First-principles data

| compound | space group | system | functional | remark | result | experiment |
|---|---|---|---|---|---|---|
| CdInGaSe<sub>4</sub> | I-4 | Pb<sub>Ga</sub>, 1/5 substitution | AM05 | doubtful: the moment doesn't fit the electron count, so bands are partly filled on this k-mesh | M<sub>tot</sub> per cell 0.749 μB; maximum spin magnetic moment on a single atom 0.092 μB | - |
| HfTiSi<sub>4</sub> | Amm2 | - | PET-OMAD-S (machine-learned potential) | - | Voigt–Reuss–Hill shear modulus 94.40 GPa; aggregate Young's modulus Y (VRH) 229.1 GPa; VRH Poisson's ratio 0.213; speed of sound (longitudinal, polycrystalline) 6.419 km s⁻¹; transverse sound velocity v<sub>t</sub> of the polycrystalline aggregate 3.875 km s⁻¹; Θ<sub>D</sub> (elastic) 518.2 K | - |
| ferroelectric sodium nitrite | - | (110) face, film 15.2 angstroms in thickness | r2SCAN | - | E<sub>vac</sub> − E<sub>VBM</sub> 5.99 eV | - |
| MgZn<sub>2</sub>Se<sub>3</sub> | P3m1 | (11-20) face, film 8.1 angstroms in thickness | PBEsol | - | CBM depth below vacuum 3.74 eV | - |
| NbWS<sub>3</sub>Se | C2/m | - | PBE+D3(BJ) | - | formation enthalpy -0.95 eV per atom | - |
| TaNbAsP | Imm2 | (010) surface, 5.1 Å film | PBEsol | - | DOS within ~0.2 eV of E<sub>F</sub> 0.960 states/eV per atom | - |
| MgSiO3 | R3c | - | PBE | - | calculated max. energy gap near E<sub>F</sub> 5.039 eV; calculated energy separation between the highest filled and lowest empty states 5.039 eV | MgSiO3 (enstatite, Pbca): band gap = 8.8 eV (300 K, normal-incidence specular reflectance) |
| BiSb<sub>3</sub>Se<sub>3</sub>Te<sub>3</sub> | Cm | - | r2SCAN | doubtful: the gap is so narrow that the bands may be inverted | hole effective mass (harmonic mean over directions) 0.088 m_e | - |
| Hf<sub>2</sub>ZrS<sub>3</sub>Se<sub>3</sub> | - | neutral V<sub>S</sub> (next to 2 Hf and 1 Zr) in a sheet, 27 atoms per supercell | PBE | - | distance between the outermost atomic planes 3.420 Å; mean outward NN displacement Δr around the defect 0.349 Å; largest atomic shift in the host crystal 0.359 Å | - |
| LuGaAl2O6 | R3 | - | r2SCAN | - | length of lattice vector a 5.064 Å; unit-cell parameter c 13.37 Å | - |
| tetrarooseveltite (bismuth arsenate) | - | (001) face, film 11.9 angstroms in thickness | HSE06@PBE | - | calculated E<sub>gap</sub> 3.76 eV | - |
| Nb<sub>4</sub>As<sub>3</sub>P | C2 | - | PBE | doubtful | calculated energy separation between the highest filled and lowest empty states 0.032 eV | - |
| AlGaF6 | R-3 | neutral Ga interstitial, 32-atom cell | PBE | - | largest atomic shift in the host crystal 0.207 Å | - |
| InGaAl2O6 | R3 | Ga(In)⁰, 40-atom cell, from the pure elements | PBE | - | formation enthalpy -0.76 eV | - |
| Li2TeO4 | Cmcm | - | PBEsol | - | calculated density 4.112 g/cm3; mean NN distance 1.883 Å; length of lattice vector a 5.884 Å; b 8.947 Å; unit-cell parameter c 6.304 Å; average bond length from Te to its 4 closest atoms 1.841 Å | Li2TeO4 (tetragonal, distorted inverse spinel, P4122): density = 4.48 g/cm³ (measured density) |
| Ca<sub>2</sub>Sc<sub>2</sub>CP<sub>2</sub> | P-6m2 | - | SCAN | - | DOS within ~0.4 eV of E<sub>F</sub> 0.134 states/eV per atom | - |